formula & method & remark & result \\
\hline
a single Cr adatom at a B step (with a triangular microfacet) of Au(111) & transition-state theory on RPBE with r2SCAN+rVV10's prefactor & the same calculation in r2SCAN+rVV10 missed its lab check on barriers & single-path hop rate of a step-attached adatom along the step foot at 25 °C 6.3e+07 s⁻¹; single-path hop rate of a step-attached adatom along the step foot at 100 °C 5.2e+08 s⁻¹; single-path hop rate of a step-attached adatom along the step foot at 250 °C 5.8e+09 s⁻¹; single-path hop rate of a step-attached adatom along the step foot at 400 °C 2.2e+10 s⁻¹ \\
isolated Ti(ads) at step B (triangular microfacet) of Rh(111) & transition-state theory on RPBE with PBEsol's prefactor & the same calculation in r2SCAN+rVV10 missed its lab check on barriers; only a scale, as the barrier is under 3 kT & single-path hop rate of a step-attached adatom along the step foot at 250 °C 8.6e+10 s⁻¹; single-path hop rate of a step-attached adatom along the step foot at 400 °C 1.6e+11 s⁻¹ \\
single adatom of Hf at a step of type A (square microfacet) on Ti(0001) & transition-state theory on PBEsol & the same calculation in r2SCAN+rVV10 missed its lab check on barriers; the program warned about an electronic state & single-path hop rate of a step-attached adatom along the step foot at 25 °C 180000 s⁻¹; single-path hop rate of a step-attached adatom along the step foot at 100 °C 4.6e+06 s⁻¹; single-path hop rate of a step-attached adatom along the step foot at 250 °C 1.9e+08 s⁻¹; single-path hop rate of a step-attached adatom along the step foot at 400 °C 1.5e+09 s⁻¹ \\
a single Mg adatom at an A step (with a square microfacet) of Cu(111) & transition-state theory on PBEsol with r2SCAN+rVV10's prefactor & the same calculation in r2SCAN+rVV10 missed its lab check on barriers; only a scale, as the barrier is under 3 kT & single-path hop rate of a step-attached adatom along the step foot at 400 °C 2.5e+11 s⁻¹ \\
single adatom of Co at a step of type A (square microfacet) on Pd(111) & transition-state theory on r2SCAN+rVV10 with PBEsol's prefactor & this method missed its lab check on barriers; the adatom is metastable, as it's lower once it enters or rearranges the surface; the slab's magnetism may be an artefact & single-path hop rate of a step-attached adatom along the step foot at 25 °C 16000 s⁻¹; single-path hop rate of a step-attached adatom along the step foot at 100 °C 820000 s⁻¹; single-path hop rate of a step-attached adatom along the step foot at 250 °C 7.4e+07 s⁻¹; single-path hop rate of a step-attached adatom along the step foot at 400 °C 8.9e+08 s⁻¹ \\
isolated Bi(ads) at step B (triangular microfacet) of Ir(111) & transition-state theory on PBEsol with r2SCAN+rVV10's prefactor & the same calculation in r2SCAN+rVV10 missed its lab check on barriers & single-path hop rate of a step-attached adatom along the step foot at 25 °C 24 s⁻¹; single-path hop rate of a step-attached adatom along the step foot at 100 °C 3300 s⁻¹; single-path hop rate of a step-attached adatom along the step foot at 250 °C 920000 s⁻¹; single-path hop rate of a step-attached adatom along the step foot at 400 °C 2.1e+07 s⁻¹ \\
isolated W(ads) at step B (triangular microfacet) of Os(0001) & transition-state theory on RPBE with r2SCAN+rVV10's prefactor & the same calculation in r2SCAN+rVV10 missed its lab check on barriers & single-path hop rate of a step-attached adatom along the step foot at 25 °C 6.3e-06 s⁻¹; single-path hop rate of a step-attached adatom along the step foot at 100 °C 0.020 s⁻¹; single-path hop rate of a step-attached adatom along the step foot at 250 °C 200 s⁻¹; single-path hop rate of a step-attached adatom along the step foot at 400 °C 33000 s⁻¹ \\
single W adatom at a close-packed step of V(110) & transition-state theory on r2SCAN+rVV10 with PBEsol's prefactor & this method missed its lab check on barriers; the adatom is metastable, as it's lower once it enters or rearranges the surface; the program warned about an electronic state & single-path hop rate of a step-attached adatom along the step foot at 25 °C 9.9e+06 s⁻¹; single-path hop rate of a step-attached adatom along the step foot at 100 °C 1.1e+08 s⁻¹; single-path hop rate of a step-attached adatom along the step foot at 250 °C 1.8e+09 s⁻¹; single-path hop rate of a step-attached adatom along the step foot at 400 °C 8.2e+09 s⁻¹ \\